First-principles data

Calculations on bond cleavage in Si2H6* to yield SiH3SiH2* and H* on Rh(211) with an acetylacetonate adlayer of 1.7 ligands nm⁻² (1.78 nm² cell, acac: acetylacetonate) with rev-vdW-DF2 (remark: this method missed its lab check on clean surfaces' barriers; only an estimate, as no saddle converged) yield a reverse barrier referenced to the products adsorbed separately of 3.81 eV and an energy of the activated complex relative to the reactant in the gas phase of 1.49 eV. With rev-vdW-DF2, we obtain for the reaction CuI* → Cu* + I* on Al-terminated θ-CuAl2(001) precovered with 6.8 I per nm² (1.46 nm² cell) (remark: this method missed its lab check on clean surfaces' barriers; the surface itself rearranges; an adsorbed atom has sunk below the surface; an adsorbed state may be short-lived; the saddle has no imaginary mode on a rigid slab; the saddle is mainly another motion than the bond's breaking; a reactant or product has no intact minimum) a reverse barrier referenced to the products adsorbed separately of 0.27 eV. Calculations on SiH2I2* dissociation to SiHI2* + H* over Si-precovered, Si-terminated Mo3Si(110) (8.9 adatoms/nm²) (1.35 nm² surface supercell) with optB88-vdW//rev-vdW-DF2 (remark: the same calculation in rev-vdW-DF2 missed its lab check on clean surfaces' barriers; an adsorbed state may be short-lived; DFT didn't follow the whole path) yield a reverse barrier referenced to the products adsorbed separately of 1.00 eV. With optB88-vdW//rev-vdW-DF2, we obtain for the SiH3CH3* → CH3* + SiH3* step on a mixed Co/Si-terminated CoSi(100) slab carrying 1.9 co-adsorbed Cp per nm² (1.56 nm² surface supercell) (remark: the same calculation in rev-vdW-DF2 missed its lab check on clean surfaces' barriers) a reverse barrier referenced to the products adsorbed separately of 1.08 eV and an energy of the activated complex relative to the reactant in the gas phase of -0.07 eV. Calculations on the reaction Si2H6* → 2 SiH3* on Ir(111) precovered with 2.5 Me-amd per nm² (1.61 nm² cell, Me-amd: N,N'-dimethylacetamidinate) with optB88-vdW//rev-vdW-DF2 (remark: the same calculation in rev-vdW-DF2 missed its lab check on clean surfaces' barriers; a bond is so stretched that an adsorbate may be little more than its pieces; the path may rise further; only an estimate, as no saddle converged) yield a reverse barrier referenced to the products adsorbed separately of 3.95 eV. With r²SCAN+rVV10//rev-vdW-DF2, we obtain for the reaction Me-amd* → CH3NC(CH3)NCH2* + H* on Ru(10-15) precovered with 23.6 B per nm² (1.35 nm² cell, Me-amd: N,N'-dimethylacetamidinate) (remark: the same calculation in rev-vdW-DF2 missed its lab check on clean surfaces' barriers; the surface itself rearranges; the barrier may be far too high, as the path may not begin at the reactant's lowest pose; the search may have missed a lower arrangement of the layer; the barrier may be too low, as DFT didn't follow the whole path) a reverse barrier referenced to the products adsorbed separately of 2.11 eV. Calculations on the splitting of surface-bound SiH3Cl into surface-bound SiH2Cl and one hydrogen adatom on the Si termination of C54-TiSi2(111) precovered with CH3CH(CH3)O at an areal density of 4.4 nm⁻² (1.36 nm² surface supercell) with RPBE//rev-vdW-DF2 (remark: the surface itself rearranges; the layer rearranges into a higher form than its reference, and a lower one may exist; the layer has a lower arrangement that the search missed; counts from the reactant's rearranged layer; the top may be too high, as its layer is in a higher form than the reactant's; the search may have missed a lower arrangement of the layer) yield a reverse barrier referenced to the products adsorbed separately of 0.08 eV. Calculations on the reaction Al(CH3)3* → Al(CH3)2* + CH3* on Al-terminated RuAl(100) precovered with 3.1 (Cp) per nm² (1.61 nm² surface supercell) with rev-vdW-DF2 (remark: this method missed its lab check on clean surfaces' barriers; an adsorbed state may be short-lived; the barrier may be far too high, as the path may not begin at the reactant's lowest pose) yield a reverse barrier referenced to the products adsorbed separately of 1.45 eV.